Calculations on anatase (TiO2) (uniaxially strained by +1.5% along [100], zero transverse strain) with r2SCAN yield an energy relative to the unstrained structure of 2.781 meV/atom and a uniaxial stress σ (positive in tension) of 5.081 GPa.

Calculations on tetragonal AlBAs2 (P-4m2) (under biaxial strain of +0.75% in the (001) plane) with r2SCAN yield an energy relative to the unstrained structure of 1.155 meV/atom and an average in-plane normal stress (+ tensile, − compressive) of 1.348 GPa.

Calculations on monoclinic Cd2MgHg2ZnS6 (Cm) (under biaxial strain of -1% in the (001) plane) with r2SCAN yield an energy relative to the unstrained structure of 1.149 meV/atom and an average in-plane normal stress (+ tensile, − compressive) of -0.772 GPa.

With GFN1-xTB (tight binding), we obtain for rhombohedral Ga5P2As2Sb (R3m) (under biaxial strain of +0.5% in the (10-10) plane) an energy relative to the unstrained structure of 0.343 meV/atom and an average in-plane normal stress (+ tensile, − compressive) of 0.509 GPa.

Calculations on Nb3Au (Pm-3n) (+1.5% biaxial strain in the (111) plane) with PET-OMat-S (machine-learned potential) yield an energy relative to the unstrained structure of 1.908 meV/atom and an average in-plane normal stress (+ tensile, − compressive) of 1.275 GPa.

Calculations on D022 TaAl3 (I4/mmm) (-1% biaxial strain in the (100) plane) with PET-OMat-S (machine-learned potential) yield an energy relative to the unstrained structure of 2.355 meV/atom and an average in-plane normal stress (+ tensile, − compressive) of -2.443 GPa.

Calculations on rhombohedral Pt3Au2 (R-3m) (sheared by +1.5% between the [11-20] and [0001] axes) with EAM (force field) yield an energy relative to the unstrained structure of 0.571 meV/atom and a τ of 0.606 GPa.

With r2SCAN+D3(BJ), we obtain for hexagonal AgAlO2 (P63/mmc) (under biaxial strain of -0.75% in the (11-20) plane) an energy relative to the unstrained structure of 1.777 meV/atom and an average in-plane normal stress (+ tensile, − compressive) of -3.537 GPa.

With r2SCAN, we obtain for tetragonal LaYV2O8 (I-4) (under biaxial strain of -2% in the (100) plane) an energy relative to the unstrained structure of 6.224 meV/atom and an average in-plane normal stress (+ tensile, − compressive) of -4.006 GPa.

With rigid-ion Morse (force field), we obtain for α-PbO2-type SnO2 (under biaxial strain of +0.8% in the (001) plane) an energy relative to the unstrained structure of 1.784 meV/atom and an average in-plane normal stress (+ tensile, − compressive) of 2.971 GPa.

With optPBE-vdW, we obtain for monoclinic ZnCd2C3N6 (C2/m) (under biaxial strain of +1% in the (010) plane) an energy relative to the unstrained structure of 1.504 meV/atom and an average in-plane normal stress (+ tensile, − compressive) of 1.971 GPa.

With PET-OMat-S (machine-learned potential), we obtain for tetragonal YOF (sheared by +4.5% between the [110] and [001] axes) an energy relative to the unstrained structure of 2.427 meV/atom and a τ of 1.267 GPa.

Calculations on orthorhombic Sr2Mg3O5 (Immm) (+0.8% [001] uniaxial strain) with rVV10 yield an energy relative to the unstrained structure of 0.405 meV/atom and a uniaxial stress σ (positive in tension) of 1.397 GPa.

With HSE06, we obtain for rhombohedral Hf2Mn3Fe (R-3m) (uniaxially strained by +2% along [0001], zero transverse strain) (remark: doubtful) an energy relative to the unstrained structure of 4.409 meV/atom and a uniaxial stress σ (positive in tension) of 3.688 GPa.

With r2SCAN+SOC, we obtain for tetragonal Mg4CuGa (I422) (under biaxial strain of -1.5% in the (100) plane) (remark: doubtful) an energy relative to the unstrained structure of 1.640 meV/atom.

Calculations on tetragonal ZrGeO4 (I41/a) (under biaxial strain of -1.6% in the (100) plane) with PET-OMAD-S (machine-learned potential) yield an energy relative to the unstrained structure of 6.178 meV/atom and an average in-plane normal stress (+ tensile, − compressive) of -6.107 GPa.

Calculations on tetragonal Zn4SeSPo2 (I-4) (+2% [110] uniaxial strain) with GAM yield an energy relative to the unstrained structure of 1.602 meV/atom and a uniaxial stress σ (positive in tension) of 0.979 GPa.

With r2SCAN+D4, we obtain for CaF2 (Fm-3m) (-1% uniaxial strain along [110]) an energy relative to the unstrained structure of 0.442 meV/atom and a uniaxial stress σ (positive in tension) of -1.061 GPa.

With rVV10, we obtain for monoclinic H4SnP2F2 (C2/m) (under biaxial strain of -3% in the (001) plane) an energy relative to the unstrained structure of 5.596 meV/atom and an average in-plane normal stress (+ tensile, − compressive) of -2.141 GPa.

With PET-OMAD-S+D3(BJ) (machine-learned potential), we obtain for InGaZnO4 (R3m) (+1% uniaxial strain along [0001]) an energy relative to the unstrained structure of 0.651 meV/atom and a uniaxial stress σ (positive in tension) of 1.804 GPa.

Calculations on hexagonal AgCuGa2O4 (P-6m2) ((0001) plane strained biaxially by -3.6%, remaining dimensions unchanged) with r2SCAN yield an energy relative to the unstrained structure of 35.85 meV/atom and an average in-plane normal stress (+ tensile, − compressive) of -15.17 GPa.

Calculations on Ba4O3 (P-43m) (+3.6% biaxial strain in the (111) plane, other dimensions held) with MACE-MPA-0 (machine-learned potential) yield an energy relative to the unstrained structure of 12.37 meV/atom and an average in-plane normal stress (+ tensile, − compressive) of 1.552 GPa.

Calculations on tetragonal LaTiPt2Zn (I-4m2) ((100) plane strained biaxially by +2.25%, remaining dimensions unchanged) with SevenNet-l3i5 (machine-learned potential) yield an energy relative to the unstrained structure of 13.58 meV/atom and an average in-plane normal stress (+ tensile, − compressive) of 4.510 GPa.

Calculations on Ga2AlP3 (I-4m2) (+0.75% biaxial strain in the (001) plane) with PET-OMat-S (machine-learned potential) yield an energy relative to the unstrained structure of 0.929 meV/atom and an average in-plane normal stress (+ tensile, − compressive) of 0.942 GPa.

With PBEsol, we obtain for rhombohedral GeSi3 (R3m) (under biaxial strain of +1.6% in the (0001) plane) an energy relative to the unstrained structure of 6.561 meV/atom and an average in-plane normal stress (+ tensile, − compressive) of 3.121 GPa.

Calculations on tetragonal Fr5CuO2Te (P4/mmm) (under biaxial strain of -2% in the (110) plane) with r2SCAN yield an energy relative to the unstrained structure of 3.215 meV/atom and an average in-plane normal stress (+ tensile, − compressive) of -0.670 GPa.

Calculations on two-layer pseudowollastonite (CaSiO3) (C2/c) (-1.2% [001] uniaxial strain) with rigid-ion Morse (force field) yield an energy relative to the unstrained structure of 0.438 meV/atom and a uniaxial stress σ (positive in tension) of -0.818 GPa.

With r2SCAN+D4, we obtain for rock-salt SrO (Fm-3m) (uniaxially strained by -2.4% along [111], zero transverse strain) an energy relative to the unstrained structure of 5.220 meV/atom and a uniaxial stress σ (positive in tension) of -4.099 GPa.

Calculations on tetragonal W5Mo4 (I4/mmm) (under biaxial strain of -1% in the (100) plane) with PET-OMAD-S (machine-learned potential) yield an energy relative to the unstrained structure of 4.416 meV/atom and an average in-plane normal stress (+ tensile, − compressive) of -4.616 GPa.

Calculations on triclinic BaAg2GeSSe3 (P1) (+2% [100] uniaxial strain) with r2SCAN yield an energy relative to the unstrained structure of 1.271 meV/atom and a uniaxial stress σ (positive in tension) of 0.783 GPa.

With MEAM (force field), we obtain for cubic PtCu3 (Pm-3m) (+2% [110] uniaxial strain) an energy relative to the unstrained structure of 1.925 meV/atom and a uniaxial stress σ (positive in tension) of 2.321 GPa.

Calculations on cubic PtN2 (Pa-3) (-0.75% [001] uniaxial strain) with MACE-MPA-0 (machine-learned potential) yield an energy relative to the unstrained structure of 0.756 meV/atom and a uniaxial stress σ (positive in tension) of -3.348 GPa.